Calculated properties

DFT-r2SCAN run on monoclinic SrLaCuGaO5 (Cm, No. 8), at 300 kelvin finished: lattice thermal conductivity = 2.5 W m-1 K-1, kL (no isotope scattering) = 2.5 W m-1 K-1, lattice thermal conductivity at a grain size of 100 nm = 2.0 W m-1 K-1, lattice thermal diffusivity αL = 0.99 mm²/s, ρc_v = 2.52 MJ/(m³ K), heat-capacity-weighted mean anharmonic linewidth relative to frequency (%) = 3.8
DFT-r2SCAN run on Mn2CrVSe6 (R3), at 300 K (remark: metallic, and in good metals electrons carry most of the heat; the lattice part leaves out scattering by electrons, so may be too high) finished: κL along a = 4.3 W m-1 K-1, lattice thermal conductivity along [010] = 4.3 W m-1 K-1, κL along c = 5.8 W m-1 K-1
DFT-r2SCAN run on alpha-FeP4, at 600 kelvin finished: κL along a = 17 W m-1 K-1, lattice thermal conductivity along [010] = 14 W m-1 K-1, κL along c = 16 W m-1 K-1
DFT-r2SCAN run on tetragonal LaIn(AsO4)2 (I-4, No. 82), at 600 kelvin finished: lattice thermal conductivity = 1.3 W m-1 K-1, kL (no isotope scattering) = 1.3 W m-1 K-1, lattice thermal conductivity at a grain size of 100 nm = 1.2 W m-1 K-1, lattice thermal diffusivity αL = 0.41 mm²/s, ρc_v = 3.12 MJ/(m³ K), heat-capacity-weighted mean anharmonic linewidth relative to frequency (%) = 6.1